When a W dopant on a Si site (W(Si)) in 3C-SiC (F-43m) (net spin 0 μB at charge +2 and 1 μB at charge +1) is calculated with HISS (remark: from an extrapolated curve; such barriers missed their lab check, and real ones can be far lower), the classical capture barrier from the configuration-coordinate curves (electron capture at charge +2) is 0.98 eV.

When the band of the antisymmetric Ti-Cl stretch of Cl bonded to Rh and Ti (one mode per cell) at the reacting site after the step TiCl3* → TiCl2* + Cl* (earlier: TiCl4 dissociates at its bond to Cl) on pristine Rh(111) (1.0 nm² cell) is calculated with GGA-PBEsol (remark: such values missed their lab check in r2SCAN+rVV10; the product may have lower forms), the harmonic wavenumber is 385 cm-1.

When aqueous [Au(NH2OH)2]⁺ (linear, singlet, ligand bound by 2 amine N, protonated at O on N ×2; ligand, in any protonation state: hydroxylamine) is calculated with B3LYP-D4/C-PCM with no outer waters, the bond length from Au to the ligand's amine N is 2.067 Å.

When the band of the rock of GeH3 bonded to Si (mixed with the motion of the slab's own bonds; 4 modes per cell) at the reacting site after the step Ge2H6(g) → GeH3* + GeH3* (at the two atoms of one dimer (bare Si and bare Si)) on (2×1) Si(001) with H termination everywhere else (2.4 nm² cell) is calculated with GGA-PBEsol (remark: not checked against measurements; the product may have lower forms), the infrared intensity (per cell, field normal to the surface) is 0.7 km/mol.

When an O atom (neighbours Ga at 1.86 Å (which has 4 O), Ga at 1.88 Å (4 O), Ga at 1.89 Å (5 O)) in amorphous In-Ga-Zn oxide (In:Ga:Zn = 1:4:1) (defect-free, quenched sample 4, 1 eV broadening, energy scale calibrated to ZnO's measured peak) is calculated with r2SCAN with half a core hole (remark: such values missed their lab check; a learned potential made the glass), the onset of the O K-edge absorption (where the cross-section reaches 0.25 Mb) is 533.05 eV, the centroid of the O K-edge absorption (over 528 to 548 eV) is 539.30 eV and the peak energy of the O K-edge absorption (the only peak) is 538.5 eV.

When solid Si3O2Cl8 (SMILES Cl[Si](Cl)(Cl)O[Si](Cl)(Cl)O[Si](Cl)(Cl)Cl) (molecular crystal, space group Pnma, 4 formula units per primitive cell) is calculated with PBE0-D4//rev-vdW-DF2 (remark: the same calculation in rev-vdW-DF2 missed its lab check on differences between like compounds; melting and decomposition are ignored), the log10 of the vapor pressure in Pa (50 °C) is 0.6.

We ran r²SCAN on an In atom (bonded to 4 O; to 5 O without the defect; 3.82 Å from the defect) at an O vacancy with one H 2.9 Å away (charge -1; as H on metal; the missing O was bonded to 1 Ga and 2 Zn; the metals nearest to the vacant site are Ga at 1.5 Å, Zn at 1.7 Å, Zn at 1.8 Å, Zn at 2.7 Å and Ga at 3.3 Å) in amorphous In-Ga-Zn oxide (In:Ga:Zn = 1:3:6) (remark: such values missed their lab check, which had only other elements; a learned potential made the glass; metals trap two of the electrons, and in HSE06 such forms are almost never as stable as charge +1) and found that its quadrupole coupling C_Q of ¹¹⁵In is -282 MHz and its field-gradient asymmetry η is 0.74.

We ran rev-vdW-DF2 on the band of the O-H stretch of OH bonded to two La (one mode per cell) at the reacting site after the step O-H* + MoO2Cl2 → O-MoO2Cl* + HCl on hydroxylated (0001) face of La2O3 in the hexagonal phase with an areal density of 10.0 OH per nm² (1.2 nm² cell) (remark: such values missed their lab check in r2SCAN+rVV10; one of several forms of this termination; the product may have lower forms) and found that its harmonic wavenumber is 3683 cm-1.

We ran LDA on polar orthorhombic (Pca21) Hf0.5Zr0.5O2 with La on 6.25% of the cation sites, Gd on 6.25% of the cation sites and compensating vacancies on 3.12% of the O sites (stress-free, one quasi-random Hf14Zr14La2Gd2O62 cell) and found that its mean static permittivity (at fixed strain) is 24.6, its static permittivity along the long axis a (at fixed strain) is 21.6, its static permittivity along b (at fixed strain) is 25.4 and its static permittivity along the polar axis c (at fixed strain) is 26.8.

We ran r2SCAN+rVV10 on the band of the scissor of NH2 bonded to Hf (mixed with the scissor of NH2 bonded to Hf and Si; 3 modes per cell) at the reacting site before the step N-H* + N-Hf(NH2)3* → (N)2Hf(NH2)2* + NH3 (earlier: HfCl4 binds at N-H and loses Cl as HCl, then NH3 replaces the grafted group's Cl with NH2, releasing HCl (three times)) on β-Si3N4(0001) with NH2 and NH coverages of 6.0 and 6.0 nm⁻² (1.5 nm² cell) (remark: such values missed their lab check in r2SCAN+rVV10) and found that its harmonic wavenumber of the band's lowest mode is 1534 cm-1, its harmonic wavenumber of the band's highest mode is 1569 cm-1, its harmonic wavenumber (as seen by a field normal to the surface) is 1565 cm-1 and its harmonic wavenumber (as seen by a field parallel to the surface) is 1537 cm-1.

We ran DD-PBE0 on r2SCAN geometries on an Rh atom inserted into amorphous Si4O5N2 (mean over cells' lowest sites) (remark: not checked against measurements; a learned potential made the glass; an electronic state is unsure; this method may prefer other sites) and found that its transition level above valence band (+3/+2) is 0.51 eV and its transition level above valence band (+2/+1) is 1.45 eV.

When the pre-reactive complex of the abstraction Al(C2H5)3 + O → Al(CH3CH)(C2H5)2 + OH in the gas phase (triplet) is calculated with PBE0-D3(BJ)//ωB97X-D3(BJ) (remark: not checked against measurements), the enthalpy at 298 K relative to the separated reactants is -203.9 kJ/mol.

When an F atom (bonded to Si, and to Hf of the surface; F-Si 1.80 Å, F-surface Hf 2.19 Å) of intact adsorbed SiF4 on clean monoclinic HfO2(-111) surface (coverage 0.76 per nm²) is calculated with r2SCAN+rVV10 (remark: at best metastable, as a reacted form is lower), the height above the adsorbate-free surface's top heavy atom is 1.2 Å.

We ran LAK on r2SCAN geometries on an O atom (bonded to 3 Ga; 2.36 Å from the defect) at interstitial H (charge -1; as a hydroxyl; nearest metals Ga at 2.4 Å, Ga at 2.6 Å, Ga at 2.7 Å, Zn at 3.0 Å and Ga at 3.2 Å) in a-GaZnO (Ga:Zn = 5:1) (remark: such values missed their lab check; a learned potential made the glass; metals trap two of the electrons) and found that its quadrupole coupling C_Q of ¹⁷O is 5.56 MHz.

When a Zn atom (bonded to 3 O; 3.60 Å from the defect) at interstitial H (charge -1; as a hydroxyl; nearest metals Zn at 2.5 Å, Zn at 2.5 Å, Ga at 2.6 Å, Ga at 2.6 Å and Ga at 2.9 Å) in amorphous In-Ga-Zn oxide (In:Ga:Zn = 1:2:1) is calculated with HSE06 on r2SCAN geometries (remark: such values missed their lab check; a learned potential made the glass; metals trap two of the electrons, and in HSE06 such forms are almost never as stable as charge +1; includes a lasting rearrangement of the glass), the quadrupole coupling C_Q of ⁶⁷Zn is 52.1 MHz.

When the gas-phase dissociation MnCp(CO)2(OH2) → Mn(CO)2(OH2) + Cp is calculated with B2GP-PLYP-D3(BJ)//ωB97X-D3(BJ) (remark: not checked against measurements; the double hybrid and the other functionals disagree), the bond dissociation energy at 0 K is 5.26 eV.